Simulation summary

formula; space group; case; functional; result
Cd7HgS7Se; R3m; uniaxial [0001] strain of -1%; PET-OMAD-S (machine-learned potential); "total energy per atom referenced to zero strain 0.493 meV atom⁻¹; tension-positive uniaxial stress -0.623 GPa"
platinum carbide Pt3C; P6_322; -; vdW-DF2; formation energy per atom 0.4 eV atom⁻¹